When loss of one I atom from adsorbed SiBrI to the surface, forming SiBr* and I*, on Si-terminated WSi<sub>2</sub>(112) in the tetragonal phase is calculated with r²SCAN+rVV10//rev-vdW-DF2 (remark: not checked against measurements), the reaction energy (each species adsorbed separately) is -0.34 eV.
We ran PBE0-D3(BJ) on r²SCAN+rVV10 geometries on the reaction B-O + HF → B-F + H-O of one molecule with one B-O bond in borosilicate glass with four B to 15 Si (modelled as Si30B8O72) (at one 1.36 Å bond picked as typical, with the attacked B bonded to 3 O, and the leaving O to 1 B and 1 Si at an angle of 125° to the bond) (remark: the glass is a bond-switching model; the attacked bond doesn't fully break) and found that its theoretical gap of the cell at Γ (at the transition state) is 8.28 eV and its theoretical gap of the cell at Γ (in the product) is 8.08 eV.
We ran HSE06-D3(BJ)//r²SCAN+rVV10 with a CCSD(T) cluster correction on the reaction SiCl3* + H* → SiCl2* + HCl(g) (elimination from an adsorbed fragment; the group's Cl leaves with the other site's H, and its Si atom bonds to that site) at neighbouring atoms of two dimers in one row (Ge-SiCl3 and Ge-H) on otherwise H-covered Si(001) with a (2×1) reconstruction (2.36 nm² cell) (remark: not checked against measurements) and found that its activation barrier is 3.26 eV and its reverse barrier (from the adsorbed products) is 1.50 eV.
When HI* on Rh(111) is calculated with r²SCAN+rVV10//rev-vdW-DF2 (remark: the same calculation in rev-vdW-DF2 missed its lab check on binding energies; some starts fell apart, so it may be short-lived; the slab's lower magnetic state isn't used), the harmonic free energy of adsorption at 10 Pa (200 °C) is 0.14 eV, the harmonic free energy of adsorption at 10 Pa (300 °C) is 0.35 eV and the harmonic free energy of adsorption at 10 Pa (400 °C) is 0.55 eV.
When the Zn-H pair (Zn<sub>Ga</sub>–H<sub>i</sub>) in zinc-blende GaP (charge 0, C3v symmetry, local vibrational mode: the 4th highest of 4, mostly of atoms other than the defect's H, in a phonon gap) is calculated with r2SCAN (remark: its lab check passed, but had no case like this), the harmonic wavenumber is 283 cm-1.
We ran r2SCAN on an O atom (bonded to 1 In and 2 Ga; 2.68 Å from the defect) at an O vacancy holding two H (charge 0; as two H on metals; the missing O was bonded to 1 In and 2 Ga; nearest metals Ga at 1.9 Å, Ga at 2.0 Å, In at 2.2 Å, In at 3.5 Å and Ga at 3.7 Å) in a-InGaO (In:Ga = 1:1) (remark: such values missed their lab check; a learned potential made the glass) and found that its quadrupole coupling C_Q of ¹⁷O is 4.31 MHz and its field-gradient asymmetry η is 0.46.
When an isolated pair of neutral P and Se atoms (lowest electronic state found, spin-unrestricted) is calculated with scalar-relativistic r²SCAN, the net number of unpaired spins (0.5 Å apart) is 3, the net number of unpaired spins (0.6 Å apart) is 3, the net number of unpaired spins (0.7 Å apart) is 1, the net number of unpaired spins (0.8 Å apart) is 1, the net number of unpaired spins (0.9 Å apart) is 1 and the net number of unpaired spins (1 Å apart) is 1.
We ran BEEF-vdW on rev-vdW-DF2 geometries on an ordered monolayer of the silanetriol C8H20O3Si (O-H* + R-Si(OH)3 → O-Si(OH)2R* + H2O, R = octyl) on α-Al<sub>2</sub>O<sub>3</sub>(0001) hydroxylated to 15.3 bridge-bonded OH per nm² (remark: not checked against measurements; the silanes aren't cross-linked; a small difference, which magnifies errors) and found that its reaction energy per added molecule (on going from 3.41 to 5.11 per nm², negative if favourable) is 1.0 eV.
When a Ga atom (neighbours O at 1.81, 1.82, 1.85 and 1.87 Å; nearest metal Zn at 2.86 Å) in amorphous InGaZnO4 (defect-free, quenched sample 5) is calculated with HSE06 ΔSCF on r²SCAN geometries (remark: not checked against measurements; a learned potential made the glass), the core-level Ga 2p binding-energy shift (relative to its element's mean in the defect-free film) is -0.03 eV.
When the BCC W(110)/BCC W(110) contact with a cubic (B1) TiN(001) interlayer 4 atomic layers thick (listed from the bottom up, matched at 15:12:15 surface cells, strained by up to 2.2%, each crystal's close-packed rows turned from the last one's by 8° then 8°) is calculated with r2SCAN (remark: an idealized interface), the interlayer spacing (between the lower W and the TiN) is 2.09 Å, the shortest W-N distance (between the lower W and the TiN) is 2.10 Å and the shortest W-Ti distance (between the lower W and the TiN) is 2.65 Å.
When amorphous Ti<sub>42</sub>C<sub>17</sub>N<sub>41</sub> with one Ti atom replaced by Pd (mean over sites) is calculated with RPBE on r²SCAN geometries (remark: not checked against measurements; a learned potential made the glass; some hops differ from the host atom's; sites were chosen for an easy hop of the host's atom), the binding energy to a neighbouring Ti vacancy (positive if they attract) is 0.04 eV.
When the initial uptake of dicarbonyl(cyclopentadienyl)(ethyl)ruthenium with no inhibitor on Cu with native oxide, represented by Cu<sub>2</sub>O(100) bearing 5.6 bridging OH/nm², compared to a-SiO<sub>2</sub> bearing 4.1 OH/nm² (precursor at 10 Pa) is calculated with transition-state theory on rev-vdW-DF2//r²SCAN+rVV10 (no better than guessing on published processes) (remark: this method missed its lab check on sticking probabilities; first steps on ideal surfaces, not a film's selectivity; one patch of a glass that a learned potential made; the slab has a lower form; this approach missed its lab check on selectivity; uptake on SiO2 is rough; uptake on oxidised Cu may be too high), the log10 of the uptake rate on oxidised Cu over that on SiO2 (150 °C) is -6.9 and the log10 of the uptake rate on oxidised Cu over that on SiO2 (250 °C) is -6.3.
When a nonpolar o-phase (Pbcn) HfO<sub>2</sub> (111) film with 3 layers of metal ions and vacuum on both sides (indexed on a 4.9 × 5.7 × 5.2 Å cell, bare) is calculated with r²SCAN+rVV10 (remark: not checked against measurements), the energy of the crystal that it was cut from relative to the bulk monoclinic (P21/c) phase is 120.4 meV per cation.
We ran ωB97M-V//ωB97X-D3(BJ) on the dissociation of gaseous TiF<sub>4</sub>(AsH<sub>3</sub>) into TiF<sub>4</sub> and AsH<sub>3</sub> (remark: not checked against measurements) and found that its bond dissociation energy at 0 K is 0.11 eV.
When SiHCl3 adsorbed on model SiOCH: methylated a-SiO<sub>2</sub>, 2.8 Si-CH<sub>3</sub> nm⁻², 1.4 OH nm⁻² (1.45 nm² cell) is calculated with rev-vdW-DF2//r²SCAN+rVV10 (remark: not checked against measurements; one patch of a glass that a learned potential made; the slab may have a lower form), the molecular adsorption energy (negative if bound) is -0.46 eV.
When I incorporated on the Si sublattice in β-MoSi<sub>2</sub> in P6<sub>2</sub>22 is calculated with DD-RSH-CAM, the distance from the I atom to its nearest neighbour, Mo (charge -1) is 2.61 Å and the displacement of the I atom from the lattice site (charge -1) is 0.16 Å.
When TiO<sub>2</sub>:Hf (rutile, 6 Hf_Ti in 8 f.u.) (one quasi-random cell, stress-free, space group Cm) is calculated with r²SCAN+rVV10 (remark: not checked against measurements), the share of O in the valence band edge is 0.99, the share of Ti in the conduction band edge is 0.85, the share of O in the conduction band edge is 0.09 and the share of Hf in the conduction band edge is 0.06.
When a shorted capacitor of wurtzite AlN (0001) between Co-ended CoAl(001) electrodes (8 cation planes thick, CsCl-type CoAl strained to fit the film, abrupt single-domain model) is calculated with r²SCAN+rVV10 (remark: not checked against measurements), the lower principal strain of the electrode to fit the film (positive if tensile) is -4.7 % and the higher principal strain of the electrode to fit the film (positive if tensile) is -3.7 %.
When cyclo[CH2CH2CH2CH2CH] adsorbed on Al/Ni-terminated NiAl(110) is calculated with r²SCAN+rVV10//rev-vdW-DF2 (remark: the same calculation in rev-vdW-DF2 missed its lab check), the formation energy (against CH4(g) and H2(g)) is 4.59 eV.
When the gas-phase dissociative ionization e⁻ + C6H5Cl → C6H4Cl⁺ (SMILES Clc1[c]cccc1) + H + 2 e⁻ (parent molecule: chlorobenzene) is calculated with r²SCAN-D4//ωB97X-D3(BJ), the thermochemical threshold energy at 0 K is 13.33 eV.
When the Al adatom on Al-terminated D022 Al3Hf(101) (ideal cut, lowest-energy termination) is calculated with r2SCAN (remark: not checked against measurements), the effective formation energy (against the bulk, stoichiometric crystal at 300 °C) is 0.85 eV.
When orthorhombic Pca2_1 ZrO<sub>2</sub>:Y (6.25% of cation sites) with compensating vacancies on 1.56% and additional uncompensated vacancies on 1.56% of the O sites (stress-free, one quasi-random Zr30Y2O62 cell) is calculated with r²SCAN+rVV10 (remark: not checked against measurements), the Hill bulk modulus is 204 GPa and the Hill shear modulus is 97 GPa.
We ran HSE06 ΔSCF on r²SCAN geometries on an O atom (neighbours Zn at 1.94 Å (which has 4 O), In at 2.05 Å (5 O), In at 2.16 Å (5 O)) in a-In–Ga–Zn–O with cation ratio In:Ga:Zn = 4:2:3 (defect-free, quenched sample 1) (remark: not checked against measurements; a learned potential made the glass) and found that its core-level O 1s binding-energy shift (relative to its element's mean in the defect-free film) is -0.01 eV.
We ran r²SCAN+rVV10 on the etch step *NH + HCl(g) → Cl (on 1 Ti) + *NH-H (HCl splitting its H-Cl bond; once the site has reacted with 1 HCl) on (100)-oriented TiN with a clean surface (1.16 nm² cell) and found that its zero-point correction to the activation barrier (from the adsorbed state) is -0.05 eV, its zero-point correction to the transition-state energy (relative to the separated reactants) is 0.00 eV, its zero-point correction to the adsorption energy before reaction is 0.05 eV and its zero-point correction to the reaction energy (from the separated reactants to the product) is 0.14 eV.